Task: estimate the harmonic transition-state theory on r2SCAN+rVV10//rev-vdW-DF2 result for loss of one Cl atom from adsorbed SiH3Cl to the surface, forming SiH3* and Cl*, on Si-terminated WSi2(112) in the tetragonal phase (remark: the same calculation in rev-vdW-DF2 missed its lab check on barriers).
Answer: lg(k_fwd/s⁻¹) at 200 °C 8.1, lg(k_fwd/s⁻¹) at 300 °C 8.7, lg(k_fwd/s⁻¹) at 400 °C 9.0, log10 of the reverse reaction rate per site in s⁻¹ at unit coverages and 300 °C -3.6 and log10 of the reactive uptake coefficient per gas-surface collision at T = 300 °C -3.5